According to r²SCAN-L, PbMg4S3Se2 (space group I4mm) has an effective mass of electrons of 0.37 m_0.
At the PBEsol level, SnGa4S7 (space group Pc) shows an effective mass of electrons of 0.35 m_0.
At the LDA level, cubic barium titanium oxide (-1.6% (001) biaxial strain) shows an effective mass of electrons of 0.56 m_0. Experimentally, unstrained BaTiO3 (phase not stated) has an electron mass of 10 m_e (smallest effective mass, slightly oxygen-deficient).
According to HSE06, SrIn2SnO6 (space group R-3) has an effective mass of electrons of 0.34 m_0.
According to r²SCAN+D3(BJ)-ATM+SOC, CIN (space group R3m) (remark: doubtful) has an effective mass of electrons of 0.93 m_0.
At the PBEsol+D3(BJ) level, carbon dioxide-III (space group Cmce) (under 2 GPa) shows an effective mass of electrons of 0.75 m_0.
According to mBJ, coesite (silicon dioxide) (-2% (100) biaxial strain) has an effective mass of electrons of 0.53 m_0. In the lab, SiO2 (amorphous) shows an electron mass of 0.5 m_e (film, tunnelling effective mass, thermally grown thin oxide, Fowler-Nordheim tunnelling).
According to LDA, BaLi4Bi2 (space group R-3m) has an effective mass of electrons of 0.33 m_0.
At the r²SCAN+D3(BJ)-ATM level, C6H5NO3 (space group P21/m) shows an effective mass of electrons of 2.27 m_0.
At the LDA level, HfSn2S4Se2 (space group Cm) shows an effective mass of electrons of 0.74 m_0.
At the r²SCAN+D3(BJ) level, C2F6Zn (space group P21/c) (at 2 GPa) (remark: doubtful) shows an effective mass of electrons of 2.02 m_0.
At the r²SCAN+D3(BJ) level, C6H6INO (space group P2_1) (under 1.5 GPa) (remark: doubtful: the cell isn't fully relaxed) shows an effective mass of electrons of 4.17 m_0.
According to PBEsol, Pb3Cd2S5 (space group R-3m) (remark: doubtful) has an effective mass of electrons of 0.19 m_0.
At the TASK level, BaCdGeS4 (space group P2_1/m) (remark: doubtful) shows an effective mass of electrons of 0.72 m_0.
According to LDA, Al5As4Sb (space group I-4) (remark: doubtful) has an effective mass of electrons of 0.32 m_0.
At the PBEsol+D3(BJ) level, C4H5BrClN3 (space group P-1) (under 1.5 GPa) (remark: doubtful) shows an effective mass of electrons of 4.77 m_0.
At the r2SCAN level, Al8C2S7O (space group Cm) (-1.5% biaxial strain in the (010) plane) shows an effective mass of electrons of 0.34 m_0.
At the r²SCAN+D3(BJ) level, ZrSn2S3Se3 (space group Cm) shows an effective mass of electrons of 0.95 m_0.
At the PBEsol level, BeO (beryllia) (space group P4_2/mnm) (+3% (100) biaxial strain) shows an effective mass of electrons of 0.55 m_0.
According to EV93, InHOSe (space group P2_1/m) has an effective mass of electrons of 0.23 m_0.
According to PBEsol, Cs2BaCd2S4 (space group C2/m) has an effective mass of electrons of 0.28 m_0.
According to r2SCAN, AlB4P5 (space group Imm2) (remark: doubtful) has an effective mass of electrons of 0.31 m_0.
According to vdW-DF-cx, MgZn5O6 (space group C222) has an effective mass of electrons of 0.19 m_0.
According to TASK, Cs6BiSbSe6 (space group R3m) has an effective mass of electrons of 0.82 m_0.